Computed values

formula; symmetry; functional; result
ScTe (scandium monotelluride); P63/mmc; DFT-r2SCAN; "Fermi velocity vF (rms) 0.27 ×10⁶ m/s; Allen–Dynes logarithmically averaged phonon energy 13 meV; α²F(ω)/ω-weighted RMS phonon energy 17 meV; product λ⟨ω²⟩ of electron-phonon coupling strength and mean-square phonon energy 110 meV²; median phonon energy weighted by α²F(ω)/ω 15 meV; high-energy cut-off of the phonon spectrum 27 meV"
SmZn5; P6/mmm; DFT-r2SCAN; "Fermi velocity vF (rms) 0.71 ×10⁶ m/s; Allen–Dynes logarithmically averaged phonon energy 11 meV; α²F(ω)/ω-weighted RMS phonon energy 13 meV; product λ⟨ω²⟩ of electron-phonon coupling strength and mean-square phonon energy 83 meV²; median phonon energy weighted by α²F(ω)/ω 11 meV; high-energy cut-off of the phonon spectrum 32 meV"
ullmannite-type PdSbSe; -; DFT-r2SCAN; "Fermi velocity vF (rms) 0.36 ×10⁶ m/s; Allen–Dynes logarithmically averaged phonon energy 14 meV; α²F(ω)/ω-weighted RMS phonon energy 17 meV; product λ⟨ω²⟩ of electron-phonon coupling strength and mean-square phonon energy 120 meV²; median phonon energy weighted by α²F(ω)/ω 15 meV; high-energy cut-off of the phonon spectrum 24 meV"
Al4Ca; I4/mmm; DFT-r2SCAN; "Fermi velocity vF (rms) 0.80 ×10⁶ m/s; Allen–Dynes logarithmically averaged phonon energy 15 meV; α²F(ω)/ω-weighted RMS phonon energy 22 meV; product λ⟨ω²⟩ of electron-phonon coupling strength and mean-square phonon energy 200 meV²; median phonon energy weighted by α²F(ω)/ω 14 meV; high-energy cut-off of the phonon spectrum 50 meV"
PtBaGe3; I4mm; DFT-r2SCAN; "Fermi velocity vF (rms) 0.78 ×10⁶ m/s; Allen–Dynes logarithmically averaged phonon energy 14 meV; α²F(ω)/ω-weighted RMS phonon energy 16 meV; product λ⟨ω²⟩ of electron-phonon coupling strength and mean-square phonon energy 110 meV²; median phonon energy weighted by α²F(ω)/ω 16 meV; high-energy cut-off of the phonon spectrum 28 meV"
hP12-WB2; P63/mmc; PBEsol+SOC; "Fermi velocity vF (rms) 0.64 ×10⁶ m/s; density of states at the Fermi level for both spins 0.25 per eV per atom; electron–phonon coupling constant λ 0.36; transport EPC parameter 0.40; phonon energy at which the cumulative transport electron-phonon coupling reaches half its total 21 meV; phonon energy ħω below which 50% of the resistivity ρ(77 K) arises 19 meV"
CuSmSb2; P4/nmm; DFT-r2SCAN; "Fermi velocity vF (rms) 0.86 ×10⁶ m/s; Allen–Dynes logarithmically averaged phonon energy 9.7 meV; α²F(ω)/ω-weighted RMS phonon energy 12 meV; product λ⟨ω²⟩ of electron-phonon coupling strength and mean-square phonon energy 61 meV²; median phonon energy weighted by α²F(ω)/ω 12 meV; high-energy cut-off of the phonon spectrum 22 meV"
Ga4Mg4Ca3; Immm; DFT-r2SCAN; "Fermi velocity vF (rms) 0.49 ×10⁶ m/s; Allen–Dynes logarithmically averaged phonon energy 13 meV; α²F(ω)/ω-weighted RMS phonon energy 17 meV; product λ⟨ω²⟩ of electron-phonon coupling strength and mean-square phonon energy 120 meV²; median phonon energy weighted by α²F(ω)/ω 13 meV; high-energy cut-off of the phonon spectrum 36 meV"
Sc2Zn5Al; Amm2; DFT-r2SCAN; "Fermi velocity vF (rms) 0.55 ×10⁶ m/s; Allen–Dynes logarithmically averaged phonon energy 15 meV; α²F(ω)/ω-weighted RMS phonon energy 20 meV; product λ⟨ω²⟩ of electron-phonon coupling strength and mean-square phonon energy 160 meV²; median phonon energy weighted by α²F(ω)/ω 15 meV; high-energy cut-off of the phonon spectrum 40 meV"
SrRh2Sn2; P4/nmm; PBEsol+SOC; "Fermi velocity vF (rms) 0.47 ×10⁶ m/s; Allen–Dynes logarithmically averaged phonon energy 9.1 meV; α²F(ω)/ω-weighted RMS phonon energy 12 meV; product λ⟨ω²⟩ of electron-phonon coupling strength and mean-square phonon energy 58 meV²; median phonon energy weighted by α²F(ω)/ω 8.3 meV; high-energy cut-off of the phonon spectrum 27 meV"
NiAs-type platinum monobismuthide; -; DFT-r2SCAN; "Fermi velocity vF (rms) 1.02 ×10⁶ m/s; Allen–Dynes logarithmically averaged phonon energy 7.8 meV; α²F(ω)/ω-weighted RMS phonon energy 9.2 meV; product λ⟨ω²⟩ of electron-phonon coupling strength and mean-square phonon energy 44 meV²; median phonon energy weighted by α²F(ω)/ω 7.5 meV; high-energy cut-off of the phonon spectrum 21 meV"
ScPtGe; Pnma; DFT-r2SCAN; "Fermi velocity vF (rms) 0.54 ×10⁶ m/s; Allen–Dynes logarithmically averaged phonon energy 13 meV; α²F(ω)/ω-weighted RMS phonon energy 16 meV; product λ⟨ω²⟩ of electron-phonon coupling strength and mean-square phonon energy 120 meV²; median phonon energy weighted by α²F(ω)/ω 13 meV; high-energy cut-off of the phonon spectrum 34 meV"
Zn2NiBa; Cmcm; DFT-r2SCAN; "Fermi velocity vF (rms) 0.51 ×10⁶ m/s; Allen–Dynes logarithmically averaged phonon energy 11 meV; α²F(ω)/ω-weighted RMS phonon energy 13 meV; product λ⟨ω²⟩ of electron-phonon coupling strength and mean-square phonon energy 75 meV²; median phonon energy weighted by α²F(ω)/ω 11 meV; high-energy cut-off of the phonon spectrum 28 meV"
trigonal V6C5; -; DFT-PBEsol; "Fermi velocity vF (rms) 0.18 ×10⁶ m/s; Allen–Dynes logarithmically averaged phonon energy 42 meV; α²F(ω)/ω-weighted RMS phonon energy 52 meV; product λ⟨ω²⟩ of electron-phonon coupling strength and mean-square phonon energy 910 meV²; median phonon energy weighted by α²F(ω)/ω 38 meV; high-energy cut-off of the phonon spectrum 100 meV"
CuAuSn; I4/mmm; PBEsol+SOC; "Fermi velocity vF (rms) 1.04 ×10⁶ m/s; Allen–Dynes logarithmically averaged phonon energy 7.7 meV; α²F(ω)/ω-weighted RMS phonon energy 10 meV; product λ⟨ω²⟩ of electron-phonon coupling strength and mean-square phonon energy 47 meV²; median phonon energy weighted by α²F(ω)/ω 7.0 meV; high-energy cut-off of the phonon spectrum 25 meV"
CaPdPb; P-62m; DFT-r2SCAN; "Fermi velocity vF (rms) 0.51 ×10⁶ m/s; Allen–Dynes logarithmically averaged phonon energy 8.7 meV; α²F(ω)/ω-weighted RMS phonon energy 12 meV; product λ⟨ω²⟩ of electron-phonon coupling strength and mean-square phonon energy 66 meV²; median phonon energy weighted by α²F(ω)/ω 8.8 meV; high-energy cut-off of the phonon spectrum 25 meV"
Pd5Ca4P5; Cmcm; DFT-PBEsol; "Fermi velocity vF (rms) 0.44 ×10⁶ m/s; Allen–Dynes logarithmically averaged phonon energy 17 meV; α²F(ω)/ω-weighted RMS phonon energy 22 meV; product λ⟨ω²⟩ of electron-phonon coupling strength and mean-square phonon energy 180 meV²; median phonon energy weighted by α²F(ω)/ω 17 meV; high-energy cut-off of the phonon spectrum 52 meV"
TlMg2; P-62m; PBEsol+SOC; "Fermi velocity vF (rms) 0.81 ×10⁶ m/s; Allen–Dynes logarithmically averaged phonon energy 8.1 meV; α²F(ω)/ω-weighted RMS phonon energy 14 meV; product λ⟨ω²⟩ of electron-phonon coupling strength and mean-square phonon energy 97 meV²; median phonon energy weighted by α²F(ω)/ω 6.6 meV; high-energy cut-off of the phonon spectrum 29 meV"
Ni16Zr3Y5As12; P-62m; DFT-PBEsol; "Fermi velocity vF (rms) 0.15 ×10⁶ m/s; Allen–Dynes logarithmically averaged phonon energy 17 meV; α²F(ω)/ω-weighted RMS phonon energy 19 meV; product λ⟨ω²⟩ of electron-phonon coupling strength and mean-square phonon energy 140 meV²; median phonon energy weighted by α²F(ω)/ω 17 meV; high-energy cut-off of the phonon spectrum 40 meV"
In4As3S; I-42m; DFT-r2SCAN; "Fermi velocity vF (rms) 0.71 ×10⁶ m/s; Allen–Dynes logarithmically averaged phonon energy 9.3 meV; α²F(ω)/ω-weighted RMS phonon energy 15 meV; product λ⟨ω²⟩ of electron-phonon coupling strength and mean-square phonon energy 94 meV²; median phonon energy weighted by α²F(ω)/ω 7.2 meV; high-energy cut-off of the phonon spectrum 27 meV"
CaCu5-type Cu5La; -; DFT-r2SCAN; "Fermi velocity vF (rms) 0.50 ×10⁶ m/s; Allen–Dynes logarithmically averaged phonon energy 11 meV; α²F(ω)/ω-weighted RMS phonon energy 14 meV; product λ⟨ω²⟩ of electron-phonon coupling strength and mean-square phonon energy 93 meV²; median phonon energy weighted by α²F(ω)/ω 12 meV; high-energy cut-off of the phonon spectrum 31 meV"
L12 InMg3; Pm-3m; DFT-r2SCAN; "Fermi velocity vF (rms) 1.17 ×10⁶ m/s; Allen–Dynes logarithmically averaged phonon energy 13 meV; α²F(ω)/ω-weighted RMS phonon energy 18 meV; product λ⟨ω²⟩ of electron-phonon coupling strength and mean-square phonon energy 120 meV²; median phonon energy weighted by α²F(ω)/ω 11 meV; high-energy cut-off of the phonon spectrum 33 meV"
AuY2; Pnma; DFT-r2SCAN; "Fermi velocity vF (rms) 0.26 ×10⁶ m/s; Allen–Dynes logarithmically averaged phonon energy 10 meV; α²F(ω)/ω-weighted RMS phonon energy 13 meV; product λ⟨ω²⟩ of electron-phonon coupling strength and mean-square phonon energy 72 meV²; median phonon energy weighted by α²F(ω)/ω 11 meV; high-energy cut-off of the phonon spectrum 22 meV"
PtSi2; Pnnm; PBEsol+SOC; "Fermi velocity vF (rms) 0.51 ×10⁶ m/s; Allen–Dynes logarithmically averaged phonon energy 18 meV; α²F(ω)/ω-weighted RMS phonon energy 26 meV; product λ⟨ω²⟩ of electron-phonon coupling strength and mean-square phonon energy 270 meV²; median phonon energy weighted by α²F(ω)/ω 18 meV; high-energy cut-off of the phonon spectrum 56 meV"